Calculated properties

Task: estimate the RPBE//r2SCAN+rVV10 result for the reaction CoCp(CO)2 → Co(C5H5)(CO)* + CO (CoCp(CO)2 = dicarbonyl(cyclopentadienyl)cobalt) on TiN(111), with a full layer of O in the places of the next N, and H on one O in three (0.93 nm² cell) (remark: not checked against measurements).
Answer: reaction energy to the fully separated products, referenced to the separated reactants 2.16 eV

Q: What does r2SCAN+rVV10 give for the reaction Ru(tmm)(CO)3 → Ru(tmm)(CO)2* + CO (Ru(tmm)(CO)3 = tricarbonyl(trimethylenemethane)ruthenium) on amorphous HfO2 with 6.7 F per nm² (1.19 nm² cell) (remark: one patch of a glass that a learned potential made; the slab has a lower form)?
A: The Bader atomic charge of the F atom taking part in the reaction, at the transition state is -0.79 e, the Bader atomic charge of the Ru atom taking part in the reaction, at the transition state is 0.89 e and the Bader atomic charge of the C atom taking part in the reaction, at the transition state is 1.02 e.